Computed values

Q: What does optB86b-vdW give for a parallel bilayer of H-WTe2 on PtS2 in AbC BcB stacking (stacking order: bottom → top, anions: uppercase, in-plane lattices: strained to match) (remark: not checked against measurements)?
A: The electrostatic potential step (vacuum above minus below) is 373.7 mV, the interlayer shear mode of rigid layers is 16.5 cm-1 and the interlayer breathing mode of rigid layers is 27.7 cm-1.

Q: What does rev-vdW-DF2 give for a bilayer of GaSe-type In2SSe (S-In-In-Se from the bottom) on InSe in AbbA AccA stacking (sites lettered from the bottom, anions in capitals, strained to a common lattice) (remark: not checked against measurements)?
A: The electrostatic potential step (vacuum above minus below) is 236.0 mV.